DFT results

We ran r²SCAN on the (100) surface of η-Ta2N3 (Pnma) and found that its E$_{vac}$ − E$_F$ is 5.23 eV.
We ran r²SCAN on Mn$_3$Ga$_7$(22$\bar{1}$) surface (#12) and found that its E$_{vac}$ − E$_F$ is 4.08 eV.
When Sc$_2$ZnTe(010) surface (#63) is calculated with r²SCAN, the E$_{vac}$ − E$_F$ is 3.91 eV.
When NbGaSi(010) surface (#63) is calculated with r²SCAN, the E$_{vac}$ − E$_F$ is 4.27 eV.
When Ta$_2$NbRe$_2$(107) surface (#139) is calculated with r²SCAN, the E$_{vac}$ − E$_F$ is 4.41 eV.
We ran r2SCAN+rVV10 on the (001) surface of KIr4Al3Sn (P4/nmm) and found that its E$_{vac}$ − E$_F$ is 2.03 eV.
When YPdTe$_2$(0001) surface (#164) is calculated with r2SCAN+rVV10, the E$_{vac}$ − E$_F$ is 5.64 eV.
When Ni$_4$GeSi(001) surface (#11) (NM calculation) is calculated with r²SCAN, the E$_{vac}$ − E$_F$ is 4.52 eV.
We ran r²SCAN on Zr$_2$TiC$_3$(10$\bar{1}$) surface (#12) and found that its E$_{vac}$ − E$_F$ is 4.16 eV.
We ran r²SCAN on the (131) surface of Ta3NbNi2 (Cmmm) (no spin) and found that its E$_{vac}$ − E$_F$ is 4.41 eV.
When ZrRuB(10$\bar{1}$1) surface (#189) is calculated with r²SCAN, the E$_{vac}$ − E$_F$ is 3.81 eV.
We ran r²SCAN on Ti$_7$C$_6$(2$\bar{1}$5) surface (#2) and found that its E$_{vac}$ − E$_F$ is 3.98 eV.
When CaPt$_2$Sn$_3$(111) surface (#224) is calculated with PBEsol, the E$_{vac}$ − E$_F$ is 3.53 eV.
When the (118) surface of Hf2Sb (I4/mmm) is calculated with r²SCAN, the E$_{vac}$ − E$_F$ is 3.91 eV.
When the (021) surface of La3CSb (Cmmm) is calculated with r²SCAN, the E$_{vac}$ − E$_F$ is 2.69 eV.
When PdPt$_3$Pb$_4$(102) surface (#11) is calculated with r²SCAN, the E$_{vac}$ − E$_F$ is 4.03 eV.